First-principles data

DFT-PBEsol gives hexagonal SrPdO3 [No. 186] an electron band mass of 1.80 m0.
r2SCAN+D3(BJ) gives monoclinic CaPS2Br [No. 12] (remark: doubtful) an electron band mass of 0.40 m0.
DFT-PBEsol gives Cs2Na2Mg4AsP3 [I4mm] an electron band mass of 0.17 m0.
DFT (LDA) predicts that monoclinic Sr5BaO6 [No. 12] (remark: doubtful) has an electron band mass of 0.50 m0.
WC gives tetragonal MgCd2S2Se [No. 119] (fixed MgZn2S2Se cell) an electron band mass of 0.17 m0.
HSE06+D3(BJ) predicts that Bi3SbS4Te2 [Pm] has an electron band mass of 0.18 m0.
DFT-r2SCAN gives monoclinic CuAgAl2Br8 [No. 5] an electron band mass of 0.38 m0.
PBEsol+U+SOC gives rhombohedral YRhH6 [No. 166] an electron band mass of 0.51 m0.